DFT (PBEsol) run on a 6-atom Pd cluster on α-cristobalite SiO2(101) with 2.4 OSiMe3 and 2.4 OH per nm², lowest form found, unreacted with the surface (remark: the same calculation in r2SCAN+rVV10 missed its lab check; may include a change of the surface itself; an atom lies within the surface; rests on an intact structure that is metastable against reacting with the surface) finished: island binding energy per atom with respect to well-separated adatoms (> 0 if bound) = 0.57 eV, binding energy relative to separate adsorbed clusters of 4 and 2 atoms (positive if bound) = 1.63 eV, binding energy relative to separate adsorbed clusters of 3 and 3 atoms (positive if bound) = 2.34 eV